First-principles data

compound  theory  E − E_start [eV]
Si: the Si(001) surface with 1 F, 1 Ge and 1 H added, and 1 Si removed, structure 5c8536  Ours   (PBEsol)  -0.36